Formula & System & Theory & Remark & Result \\
\hline
O-Ru(dmpd)*-decorated amorphous Ta2O5 (4.7 OH per nm²), made by O-H* + Ru(dmpd)2 → O-Ru(dmpd)* + Hdmpd & reaction Ru(dmpd)* + H2 → RuH(dmpd)* + H* (with that H on an atom that held the fragment), lateral cell area 1.27 nm², under 10 Pa of gas & transition-state theory on r2SCAN+rVV10 & not checked against measurements; a lower path may exist; an unconfirmed saddle; one patch of a glass that a learned potential made; the adsorbed and transition states count from slightly different forms of the surface; the precursor's own reaction is doubtful; the slab has a lower form; with estimated vibrations & log10 of the prefactor of the reaction from the adsorbed state in s⁻¹ (250 °C) 12.5; log10 of the rate constant of the reaction from the adsorbed state in s⁻¹ (250 °C) 1.7 \\
bare Ru(0001) & H2O adsorbed on a full inhibitor layer of octylphosphonic acid (bound by OctPO3H2 → PC8H18O3* + ½ H2; 5.7 per nm²), 1.57 nm² cell & r2SCAN+rVV10 & includes a rearrangement of the surface & shortest distance from the molecule's O to the surface's Ru 2.17 Å; shortest distance from the molecule's H to the surface's O 1.68 Å; elongation of the molecule's most stretched O-H bond on adsorption 3 %; net Bader charge of the adsorbed molecule 0.07 e \\
a-SiO2 with a surface OH coverage of 4.1 per nm² & reaction O-H* + Ru(EtCp)(NC4H4) → O-Ru(EtCp)* + pyrrole (Ru(EtCp)(NC4H4) = (ethylcyclopentadienyl)(pyrrolyl)ruthenium) at a full inhibitor layer of (dimethylamino)trimethylsilane (bound by SiMe3(NMe2) + H* → SiC3H9* + C2H7N; 2.8 per nm²), less one molecule per cell,, lateral cell area: 1.45 nm² & r2SCAN+rVV10 & not checked against measurements; one patch of a glass that a learned potential made; the slab has a lower form & reaction energy (from the separated reactants to the adsorbed products) -0.20 eV; reaction energy (from the separated reactants to the separated products) 1.08 eV \\
bare Pt(111) slab & reaction C5H14NSi* → CH2* + C4H12NSi* at a full inhibitor layer of (dimethylamino)trimethylsilane (bound by SiMe3(NMe2) → SiC5H14N* + ½ H2; 1.8 per nm²), lateral cell area: 1.67 nm² & transition-state theory on optB88-vdW//r2SCAN+rVV10 & r2SCAN+rVV10 missed its lab check on layers' densities and losses; with estimated vibrations & Arrhenius activation energy of the forward reaction (250 °C) 0.78 eV; log10 of the rate constant of the forward reaction in s⁻¹ (250 °C) 5.4; log10 of the forward rate per site in s⁻¹, ignoring the reverse reaction (250 °C) 5.4 \\
clean (100) surface of TiN & reaction C5H9O2* → C5H9O* + O* at a full inhibitor layer of pivalic acid (bound by tBuCOOH → C5H9O2* + ½ H2; 3.9 per nm²), lateral cell area: 1.78 nm² & optB88-vdW//r2SCAN+rVV10 & r2SCAN+rVV10 missed its lab check on layers' densities and losses & activation barrier 1.91 eV \\
bare Mo(110) & reaction CoCp(CO)2 → Co(C5H5)(CO)* + CO* (CoCp(CO)2 = dicarbonyl(cyclopentadienyl)cobalt), 1.12 nm² cell & r2SCAN+rVV10 & - & Bader charge of the reacting Mo atom at the transition state 0.52 e; Bader charge of the reacting Co atom at the transition state 0.40 e; Bader charge of the reacting C atom at the transition state 0.13 e \\
β-Si3N4(0001) covered with Cl (6.0 nm⁻²) and NH (6.0 nm⁻²) & reaction N-H* + HfCl4 → N-HfCl3* + HCl, lateral cell area 1.50 nm², under 10 Pa of gas & transition-state theory on optB88-vdW//r2SCAN+rVV10 & r2SCAN+rVV10 missed its lab check on sticking probabilities; a lower path may exist; with estimated vibrations & log10 of the net rate per site in s⁻¹, ignoring competing reactions (150 °C) -38.6; log10 of the net rate per site in s⁻¹, ignoring competing reactions (250 °C) -31.3; log10 of the net rate per site in s⁻¹, ignoring competing reactions (350 °C) -26.4; log10 of the net rate per site in s⁻¹, ignoring competing reactions (450 °C) -22.7 \\
amorphous HfO2 with 6.7 OH per nm² & tris(cyclopentadienyl)lanthanum adsorbed on a full inhibitor layer of aniline (bound by aniline + OH* → C6H6N* + H2O; 4.2 per nm²), 1.19 nm² cell & transition-state theory on r2SCAN+rVV10 & not checked against measurements; one patch of a glass that a learned potential made; with estimated vibrations & Arrhenius activation energy of molecular desorption (250 °C) 0.84 eV; log10 of the prefactor of molecular desorption in s⁻¹ (250 °C) 17.6; log10 of the rate constant of molecular desorption in s⁻¹ (150 °C) 7.6; log10 of the rate constant of molecular desorption in s⁻¹ (250 °C) 9.5; log10 of the rate constant of molecular desorption in s⁻¹ (350 °C) 10.8 \\
bare Cu(111) slab & reaction [C4H9S]* + Hf(OiPr)4 → OiPr* + [C4H9S]Hf(OiPr)3 (Hf(OiPr)4 = tetraisopropoxohafnium) at a full inhibitor layer of butanethiol (bound by BuSH → C4H9S* + ½ H2; 6.1 per nm²), less one molecule per cell,, lateral cell area 1.48 nm², under 10 Pa of gas & transition-state theory on optB88-vdW//r2SCAN+rVV10 & not checked against measurements; a higher saddle may lie on the way; a surface atom is drawn up, over an unknown barrier; an inhibitor lifts off the surface, over an unknown barrier; from a constrained structure, not a true saddle; the true top may be higher; with estimated vibrations & log10 of the rate constant of the reaction from the adsorbed state in s⁻¹ (250 °C) -11.0 \\
disordered RuO2 layer on Ru(0001), with 3.8 OH per nm² (a model of ruthenium's native oxide) & MoCl5 adsorbed on a full inhibitor layer of aniline (bound by aniline + OH* → C6H6N* + H2O; 3.8 per nm²), 1.57 nm² cell, gas at 10 Pa & transition-state theory on rev-vdW-DF2//r2SCAN+rVV10 & not checked against measurements; its electronic state is in doubt; one patch of a glass that a learned potential made; the adsorbed precursor is ionized, so this holds only at about one per cell; with estimated vibrations & log10 of the equilibrium fractional coverage by the intact molecule, ignoring reactions (400 °C) -7.2 \\
Cu2O(100) with 5.6 bridging OH per nm² (a model of copper's native oxide), carrying the product of Ru(cymene)(chd) → C16H21Ru* + H* (by C-H scission, and then H2O leaves to the gas, taking the surface's OH with it) & reaction Ru(cymene)(C6H7)* + H2 → RuH(C6H7)(cymene·H)*, lateral cell area 1.43 nm², under 10 Pa of gas & transition-state theory on rev-vdW-DF2//r2SCAN+rVV10 & not checked against measurements; a lower path may exist; the precursor's own reaction is doubtful; with estimated vibrations & log10 of the rate constant of the reaction from the adsorbed state in s⁻¹ (250 °C) -3.1 \\
bare W(110) & reaction HfI4 → HfI3* + I* at a full inhibitor layer of (dimethylamino)trimethylsilane (bound by SiMe3(NMe2) → SiC5H14N* + ½ H2; 2.0 per nm²), 1.48 nm² cell, gas at 10 Pa & transition-state theory on rev-vdW-DF2//r2SCAN+rVV10 & not checked against measurements; from a constrained structure, not a true saddle; the inhibitors move aside, over an unknown barrier; the rate leaves out the wait in a deeper state, so may be far too fast; the top may be a constrained point on the way into the layer; with estimated vibrations & log10 of the net rate per site in s⁻¹, ignoring competing reactions (150 °C) 0.3; log10 of the net rate per site in s⁻¹, ignoring competing reactions (250 °C) -0.4 \\